Simulation summary

dissociation step *SiH₃SiH → *SiH₃ + *SiH on the (100) facet of CoSi terminated by both Co and Si by optB88-vdW//rev-vdW-DF2 (remark: not checked against measurements) → reaction energy (each species adsorbed separately) 0.30 eV
methylated a-SiO₂ representing SiOCH, with surface densities of 2.8 nm⁻² for Si-CH₃ and 1.4 nm⁻² for OH, reaction O-H* + Hf(MeCp)2Me2 → O-Hf(MeCp)Me2* + MeCpH (Hf(MeCp)2Me2 = dimethylbis(methylcyclopentadienyl)hafnium), 1.45 nm² cell by HSE06-D3(BJ)//r²SCAN+rVV10 (remark: not checked against measurements; one patch of a glass that a learned potential made; the slab may have a lower form) → reaction energy (from the separated reactants to the adsorbed products) -1.12 eV, reaction energy (from the separated reactants to the separated products) -0.61 eV, desorption energy of the gaseous product 0.50 eV